Ti3Pt2Si4 (No. 156); r2SCAN+rVV10; calculated energy band gap 0.00 eV
HgClI (No. 11); rev-vdW-DF2; calculated energy band gap 1.56 eV
tetragonal GaAgS2, -0.8% (110) biaxial strain; DFT-PBEsol; calculated energy band gap 0.99 eV; vs experimental value: unstrained GaAgS2 (chalcopyrite, I-42d): band gap 2.63 eV (direct)
UFeSn (P-62m); TM (remark: doubtful); calculated energy band gap 0.00 eV
NbTa2SbO10 (No. 8); DFT-PBEsol; calculated energy band gap 2.23 eV
Ti2VTaSe8 (No. 2), keeping the TaVSn2Se8 lattice; DFT-HSE06 (remark: doubtful); calculated energy band gap 0.29 eV
CuCaO2 (No. 11), 2 GPa; r2SCAN+D3(BJ); calculated energy band gap 0.00 eV; vs experimental value: CuCaO2 (P4/mmm) at ambient pressure: band gap 1.5 eV
Ti3HfO8 (No. 8); GW (G₀W₀@PBE); calculated energy band gap 3.81 eV
HfGe7N8O4 (No. 44); DFT-HSE06; calculated energy band gap 1.18 eV
CuAgTa (No. 129), under uniaxial strain of -1% in the [100] direction; optB88-vdW; calculated energy band gap 0.00 eV
HfNi6Ge6 (P6/mmm), +0.75% biaxial strain in the (0001) plane; r2SCAN+SOC; calculated energy band gap 0.00 eV
Ni3Mg2As (No. 166); vdW-DF2; calculated energy band gap 0.00 eV
GaCuP2Se6 (No. 163), keeping the AgGaP2Se6 lattice; evGW@r2SCAN; calculated energy band gap 1.15 eV
Be5Hg2S7 (No. 119); DD-r2SCANH+SOC; calculated energy band gap 2.23 eV
Sn2BaTe3 (No. 164), P3m1 atomic arrangement with 17% mixed pairs; DFT-HSE06; calculated energy band gap 0.79 eV
C4F12O5Sb2 (No. 15), 2 GPa; DD-PBE0; calculated energy band gap 9.06 eV
SnCdAg2S4 (No. 40); PBEsol+D3 (remark: doubtful: the gap is so narrow that the bands may be crossed or inverted); calculated energy band gap 0.12 eV
Sc2Te3 (No. 70), shear strain of +3.6% between the [100] and [001] directions; SCAN0; calculated energy band gap 1.48 eV
HfZr3O8 (C222); WC; calculated energy band gap 3.86 eV
Sc4P3S (No. 65), +1.6% (100) biaxial strain; DFT-PBEsol; calculated energy band gap 0.00 eV
VPO5 (P4/nmm), started as P4/n; DFT-HSE06 (remark: doubtful: it relaxed to a cell whose proportions differ from the given one's by over 8%); calculated energy band gap 3.14 eV
Zn4MgSe4Te (No. 44), biaxially strained by -3.6% in the (001) plane, cell otherwise fixed; BLYP; calculated energy band gap 1.54 eV
Nb7Ni (R-3m), +1% uniaxial strain along [11-20]; TASK; calculated energy band gap 0.00 eV
Ti3MnPd4 (P4/mmm); PBEsol+DMFT; calculated energy band gap 0.00 eV